First-principles data

CaSn2O2(PO4)2 (space group Fddd) by DFT (r2SCAN) => electrons per atom (filled shells, Sn 5s) 0.7, band centre from the valence band top (filled shells, Sn 5s) -7.53 eV, electrons per atom (filled shells, Sn 5p) 0.9, band centre from the valence band top (filled shells, Sn 5p) -4.88 eV, electrons per atom (filled shells, P 3p) 1.0, band centre from the valence band top (filled shells, P 3p) -5.74 eV
Zr4InC2Te (space group No. 187) by DFT (r2SCAN) => electrons per atom (filled shells, Zr 4d) 2.9, electrons per atom (filled shells, In 5s) 1.2, band centre from the Fermi level (filled shells, In 5s) -5.16 eV, electrons per atom (filled shells, In 5p) 2.2, band centre from the Fermi level (filled shells, In 5p) -2.05 eV, electrons per atom (filled shells, C 2p) 3.3
FrCm(SeO4)2 (space group P-3) by DFT (r2SCAN) => electrons per atom (filled shells, O 2p) 4.9, band centre from the valence band top (filled shells, O 2p) -2.59 eV
ScZr2Ru4Al (space group No. 166) by DFT (r2SCAN) => electrons per atom (filled shells, Al 3p) 2.1, band centre from the Fermi level (filled shells, Al 3p) -3.19 eV
Zr7Pt3 (space group No. 186) by DFT (r2SCAN) => electrons per atom (filled shells, Zr 4d) 3.0, band centre from the Fermi level (filled shells, Zr 4d) -1.80 eV, electrons per atom (filled shells, Pt 5d) 8.8, band centre from the Fermi level (filled shells, Pt 5d) -4.31 eV
AgSe6I2 (space group P-1) by r²SCAN+rVV10 => electrons per atom (filled shells, Ag 4d) 9.7, band centre from the Fermi level (filled shells, Ag 4d) -3.91 eV, electrons per atom (filled shells, Se 4p) 4.0, electrons per atom (filled shells, I 5p) 5.4, band centre from the Fermi level (filled shells, I 5p) -1.86 eV
BaCu3Rh4O12 (space group No. 204) by r²SCAN+U => electrons per atom (filled shells, Ba 5p) 5.8, band centre from the Fermi level (filled shells, Ba 5p) -10.68 eV, electrons per atom (filled shells, Cu 3d) 9.2, band centre from the Fermi level (filled shells, Cu 3d) -3.63 eV, electrons per atom (filled shells, Rh 4d) 7.0, band centre from the Fermi level (filled shells, Rh 4d) -3.36 eV
LaMg2Si2 (space group No. 139) by DFT (r2SCAN) => electrons per atom (filled shells, La 5d) 2.4, band centre from the Fermi level (filled shells, La 5d) -2.17 eV, electrons per atom (filled shells, La 4f) 0.2, band centre from the Fermi level (filled shells, La 4f) -1.48 eV, electrons per atom (filled shells, Si 3p) 3.5, band centre from the Fermi level (filled shells, Si 3p) -2.70 eV
RbCuCdS2 (space group Cmme) by r²SCAN+rVV10 => electrons per atom (filled shells, Rb 4p) 6.0, band centre from the valence band top (filled shells, Rb 4p) -10.85 eV, electrons per atom (filled shells, Cu 3d) 9.7, band centre from the valence band top (filled shells, Cu 3d) -1.47 eV, electrons per atom (filled shells, Cd 4d) 10, band centre from the valence band top (filled shells, Cd 4d) -8.15 eV
CaCu(AsO4)(OH) (space group No. 19) by r²SCAN+U => electrons per atom (filled shells, As 4p) 1.2, band centre from the valence band top (filled shells, As 4p) -4.93 eV, electrons per atom (filled shells, O 2p) 5.1, band centre from the valence band top (filled shells, O 2p) -2.90 eV
HfZrFeNi (space group F-43m) by DFT (r2SCAN) => electrons per atom (filled shells, Hf 5d) 3.1, band centre from the Fermi level (filled shells, Hf 5d) -2.48 eV, electrons per atom (filled shells, Zr 4d) 3.2, band centre from the Fermi level (filled shells, Zr 4d) -2.49 eV, electrons per atom (filled shells, Fe 3d) 6.9, band centre from the Fermi level (filled shells, Fe 3d) -1.82 eV
Pt6ZnIn (space group P4/mmm) by DFT (r2SCAN) => electrons per atom (filled shells, In 5p) 2.1, band centre from the Fermi level (filled shells, In 5p) -4.73 eV